Simulation summary

Formula  Symmetry  Theory  ρ(300 K) with SOC for 8 nm × 8 nm wire [μΩ·cm]
Ta2ReTc  Fm-3m  DFT-PBEsol  22.5